Calculated properties

w-aluminium nitride, sodium on the aluminum site, charge +2, spin 1, about C3v symmetry, nucleus: Na with 4 N at 2.21 to 2.28 Å, part of the defect, 2.21 Å from the atom with the most spin by DD-PBE0 on HSE06 geometries (remark: the ground state is unsure; may be spin-contaminated) → ²³Na nuclear quadrupole coupling constant 0.54 MHz, Voronoi atomic spin population ρ 0.083 electrons
amorphous HfO2/monolayer MoS2 stack, Mo atom (bonded to 5 S at 2.38 to 2.39 Å and 1 Cl at 2.45 Å; bonded to the added Cl; 3.1 Å into the monolayer MoS2 from the other interface) at Cl on S's site with added H (charge +2; 0.6 Å into the monolayer MoS2 from the interface) in a stack by PBEsol ΔSCF on HSE06+D3(BJ) geometries (remark: atoms' shifts narrowly missed their lab check; one small model of the interface) → Mo 3d XPS shift relative to the mean line of pristine monolayer MoS2 0.53 eV, initial-state part of the Mo 3d shift (relative to the mean line inside the monolayer MoS2 without the defect) 0.63 eV, final-state (screening) part of the Mo 3d shift (relative to the mean line inside the monolayer MoS2 without the defect) -0.10 eV
hafnium zirconate (HfZrO4) [Pc], complex formed by tungsten on the hafnium site and gallium on the hafnium site, polar orthorhombic phase, Hf and Zr in alternate (001) planes, charge -1, spin 1, about C1 symmetry, nucleus: Hf with 7 O at 2.04 to 2.26 Å, 3.53 Å from the atom with the most spin by DFT-HSE06 → Voronoi atomic spin population ρ 0.003 electrons, Nd↑ − Nd↓ in the atom's PAW sphere 0.002 electrons
germanium (Ge) [Fd-3m], ordered substitutional alloy with Sb occupying 1/16 of the Ge sites, R3m Ge15Sb simulation cell, zero net charge by DFT-PBEsol → lattice constant a_avg expressed for the parent unit cell 5.759 Å
amorphous indium gallium zinc oxide with an atomic ratio of In:Ga:Zn = 2:3:1, O atom (neighbours Ga at 1.83 Å (which has 4 O), In at 2.11 Å (6 O), In at 2.19 Å (6 O)), defect-free, melt-quenched sample 3, broadened by 1 eV, energy scale aligned to the experimental peak of ZnO by r²SCAN with half a core hole (remark: such values missed their lab check; a learned potential made the glass) → O K-edge XANES onset energy at σ = 0.25 Mb 531.69 eV, O K-edge XAS intensity-weighted average energy (IWAE, 528–548 eV) 538.77 eV, photon energy of the 1st of 3 absorption maxima at the oxygen K edge 533.7 eV, O K-edge NEXAFS peak energy (2nd peak out of 3) 538.4 eV, O K-edge absorption peak energy (3rd of 3 peaks) 542.8 eV
amorphous In-Zn-O with In:Zn = 1:1, O atom (bonded to 1 In and 4 Zn; 3.49 Å from the defect) at interstitial H (charge -1; as H on metal; nearest metals Zn at 1.6 Å, Zn at 1.7 Å, In at 3.3 Å, Zn at 3.5 Å and In at 3.6 Å) by LAK on r²SCAN geometries (remark: such values missed their lab check; a learned potential made the glass; usually not the lowest form at this charge) → ¹⁷O quadrupolar coupling constant C_Q -1.32 MHz
IGZO (ZnInGaO4) [R3m], bromine on the oxygen site, ordered model, O site with 1 Ga and 3 Zn neighbors, q = +1, defect density 1e20 cm⁻³, without phonon-carrier scattering by HSE06 (partly with r²SCAN force constants) + T-matrix and Boltzmann transport (remark: the same calculation in r2SCAN missed its lab check on dopants that give free carriers; the defect's scattering is probably a little low; the real, disordered material conducts heat much less well) → ⟨τph-def⁻¹⟩ at 0.5 THz (IFC perturbation only) 0.0052 ns⁻¹, ⟨τph-def⁻¹⟩ at 1 THz (IFC perturbation only) 0.12 ns⁻¹, ⟨τph-def⁻¹⟩ at 1.5 THz (IFC perturbation only) 1.3 ns⁻¹, ⟨τph-def⁻¹⟩ at 2 THz (IFC perturbation only) 13 ns⁻¹, ⟨τph-def⁻¹⟩ at 3 THz (IFC perturbation only) 57 ns⁻¹, ⟨τph-def⁻¹⟩ at 4 THz (IFC perturbation only) 64 ns⁻¹
hydroxylated monoclinic ZrO2(-111), with 4.5 bridging OH per nm², reaction O-H* + Zr(NEt2)4 → O-Zr(NEt2)3* + HNEt2 (first ligand exchange), 1.33 nm² cell by rev-vdW-DF2//r²SCAN+rVV10 (remark: not checked against measurements; includes a rearrangement of the surface) → E(pre-reaction complex) − E(surface) − E(gas-phase reactant) -1.68 eV